Calculations on Pt6 cluster adsorbed on clean TiC(100) (lowest flat-lying form) with r²SCAN+rVV10 yield a r_min(Pt-Pt) within the cluster of 2.68 Å, a shortest adsorbate–C(surface) distance of 1.95 Å, a sum of the Bader charges of the cluster atoms of -1.83 e, a cluster net spin magnetic moment from Hirshfeld analysis of 0.8 μ_B and a cluster/support interaction energy with the isolated cluster kept at its adsorbed geometry (positive for attraction) of 16.78 eV.